First-principles data

crystal	system	method	remark	core-level Si 2p binding-energy shift (relative to the same atom without the defect) [eV]
SiO2 on Si(001) (model 2)	Si atom (bonded to 3 O at 1.62 to 1.64 Å and 1 Si at 2.43 Å; 1.3 Å from the defect's centre; 2.9 Å into the amorphous SiO2 from the interface) at an O vacancy (charge 0; 3.9 Å into the amorphous SiO2 from the interface) in a stack	r²SCAN ΔSCF on HSE06 geometries	atoms' shifts narrowly missed their lab check; one small model of the interface; the frozen core made Si's shifts 12% too large in test molecules	-0.55